Simulation summary

We ran r2SCAN+rVV10 on Zr-substituted wurtzite ZnO (cation-site fraction 2.08%) with compensating cation vacancies (cation-site fraction 2.08%) (zero stress, one Zn46ZrO48 SQS supercell, best unconstrained minimum-energy path found for switching 48 f.u.) (remark: not checked against measurements) and found that its polarization switching barrier is 56.1 meV per formula unit.
We ran PBEsol ΔSCF on r2SCAN+rVV10 geometries on a surface Ga atom (bonded to 3 As, and to O of the adsorbate; 0.6 Å below the adsorbate-free surface's top heavy atom) beside intact adsorbed acetic acid on bare In0.5Ga0.5As (110) substrate (areal coverage of 0.69 per square nanometer) (remark: its lab check passed, but had no case like this; the alloy is an ordered stand-in) and found that its Ga 2p3/2 relative binding energy (substrate line set to zero) is 0.13 eV.
We ran PBEsol on the band of the rock of CH2 bonded to C and O (mixed with the O-C stretch of CH2 bonded to C and O; the 2nd highest in wavenumber of 3 such; one mode per cell) at the reacting site after the step O-HfCl3* + glycol → O-HfCl2(OCH2CH2OH)* + HCl (earlier: HfCl4 binds at O-H and loses Cl as HCl) on (101)-oriented alpha-cristobalite SiO2 with 4.9 Q3 Si-OH surface sites per nm² (cell area 1.6 nm²) (remark: such values missed their lab check in r2SCAN+rVV10; another conformer than in r2SCAN+rVV10; the product may have lower forms) and found that its harmonic vibrational frequency is 850 cm-1.
When the decomposition of adsorbed Mo(NH3)(PF3)3 to adsorbed Mo(PF3)3 and NH3 over the Mo/N-terminated (001) surface of β-Mo2N is calculated with harmonic transition-state theory on rev-vdW-DF2 (remark: this method missed its lab check on barriers; the program warned about an electronic state), the log10 of the reverse rate coefficient in s⁻¹ per surface site at 300 °C, for unit coverages of the reacting species is 8.9.
We ran optB88-vdW//rev-vdW-DF2 on the reaction cyclo[CH(CH3)CH2CH2CH2CH2]* → cyclo[C(CH3)CH2CH2CH2CH2]* + H* on Ir(100) (remark: not checked against measurements) and found that its energy change of the surface reaction, each species adsorbed on its own is -0.15 eV.
We ran HSE06 on r2SCAN geometries on an In atom (bonded to 5 O; 2.56 Å from the defect) at an O vacancy holding one H (charge -1; as H on metal; the missing O was bonded to 1 In and 3 Zn; nearest metals Zn at 1.9 Å, Zn at 2.1 Å, In at 2.3 Å, Zn at 2.4 Å and Zn at 2.8 Å) in indium zinc oxide (amorphous, 1 In per 2 Zn) (remark: such values missed their lab check, which had only other elements; a learned potential made the glass; it may ionize in a larger cell; metals trap two of the electrons, and in HSE06 such forms are almost never as stable as charge +1) and found that its ¹¹⁵In NQCC (C_Q) is 81 MHz.
We ran HSE06 on a silicon vacancy near the interface between SiO2 and Si0.75Ge0.25(001) strained to the Si lattice (Si0.75Ge0.25 side of interface 1, d = 5.0 Å, NN = 1 Ge + 3 Si) (remark: one site in one model; this method missed its lab check) and found that its one third of the trace of the 29Si hyperfine tensor A, atom with the most spin, charge state +1 is -264.0 MHz.
When an O vacancy (charge +1; the missing O was bonded to 1 In and 2 Zn; nearest metals Zn at 1.7 Å, Zn at 2.2 Å, In at 2.2 Å, Zn at 2.8 Å and In at 3.2 Å) in amorphous multicomponent oxide with In, Ga and Zn cations in a mole ratio of 1:1:2 is calculated with HSE06 (remark: not checked against measurements; a learned potential made the glass; it may ionize in a larger cell), the excess energy over the mean of the next higher and next lower charge states (positive means never the ground state) is 0.48 eV.
We ran PBE0-D3(BJ)/SMD//B3LYP-D4 on H2O + Si(OH)3(SiF3) → SiHF3 + Si(OH)4 (in water) (un-ionized molecules at 1 M in pure water, without explicit solvation) (remark: checked against only a few measurements) and found that its Gibbs free energy of reaction at 25 °C is -120.6 kJ/mol.
We ran r2SCAN on Sb on Ge's site next to a vacancy of O in rutile GeO2 (space group P42/mnm) (charge +1, atom: O with 2 Ge at 1.86 Å and 1 Sb at 2.03 Å, 2.0 Å from the defect) (remark: the vacancy's electrons may be shared out unevenly) and found that its O Bader charge q (ground state) is -1.29 e and its change in O Bader charge relative to the perfect crystal is 0.00 e.
When C on O's site in α-Al2O3 (space group R-3c) (neutral, 2 unpaired electrons, averaged over directions) is calculated with HSE06 (partly with r2SCAN force constants) + T-matrix and Boltzmann transport (remark: the same calculation in r2SCAN missed its lab check; leaves out scattering by the defect's spin or reorientation), the lattice thermal conductivity (LTC) with 1 × 10^17 defects/cm^3 at T = 300 K is 37.3 W/m-K, the phononic thermal conductivity at 300 K with 1 × 10¹⁸ defects per cubic centimeter is 37.3 W/m-K, the lattice thermal conductivity κ_l (300 K, 1e19 defects/cm³) is 37.1 W/m-K, the κ_latt(300 K) at a defect concentration of 1×10²⁰ cm⁻³ is 35.1 W/m-K and the lattice part of the thermal conductivity at 300 K with 1 × 10²¹ defects per cm³ is 26.2 W/m-K.
When subsurface interstitial N under the Al-terminated Al3Ti(110) surface (the most weakly bound atom of an adsorbed layer of 5.7 N atoms/nm² (4 per cell), with the others left on the surface, most stable site up to 2.15 Å deep) is calculated with rev-vdW-DF2, the max. host atom displacement (combined effect of all N in the cell) is 0.74 Å and the lattice distortion energy of the host per cell, induced by all N atoms together is 2.47 eV.
When the dissociation of adsorbed SiFI2 into adsorbed SiFI and I on Si/Ti-terminated C54 TiSi2(131) (a < b < c setting) is calculated with rev-vdW-DF2 (remark: this method missed its lab check), the activation energy (E_a) relative to the adsorbed reactant state is 0.05 eV.
We ran r2SCAN on HSE06 geometries on Ag substituting for Ti in tetragonal SrTiO3 (space group I4/mcm) (charge 0, spin 1/2, about C1 symmetry, nucleus: O with 1 Ag at 1.97 Å, 1 Ti at 2.03 Å and 3 Sr at 2.60 to 2.77 Å, 1.97 Å from the atom with the most spin) (remark: this charge is never the stable one; some of the distortion may be the host's own; in a test radical the isotropic part was over 25% off the all-electron value) and found that its Fermi contact hyperfine coupling a_iso of ¹⁷O is -17.7 MHz and its anisotropic ¹⁷O hyperfine coupling constant b (A∥ = a + 2b) is -6.99 MHz.
When a P interstitial defect in luzonite Ga3AlAs4 (space group P-43m) (alloy with an ordered atomic arrangement) is calculated with DD-RSH-CAM (remark: a lower state may be missing; a charge may not be stable; this method missed its lab check), the (+/0) charge transition level above the VBM is 0.90 eV, the (+/0) charge transition level below the CBM is 0.99 eV, the (0/-) charge transition level above the VBM is 1.01 eV and the (0/-) charge transition level below the CBM is 0.88 eV.
We ran HSE06 on r2SCAN geometries on an O atom (bonded to 2 Ga and 2 Zn; 3.65 Å from the defect) at interstitial H (charge -1; as a hydroxyl; nearest metals Zn at 2.4 Å, Zn at 2.4 Å, Zn at 2.4 Å, Zn at 2.7 Å and Ga at 2.9 Å) in amorphous Ga-Zn oxide (Ga:Zn = 1:2) (remark: such values missed their lab check; a learned potential made the glass; it may ionize in a larger cell; metals trap two of the electrons, and in HSE06 such forms are almost never as stable as charge +1; includes a lasting rearrangement of the glass) and found that its C_Q(¹⁷O) is 2.89 MHz.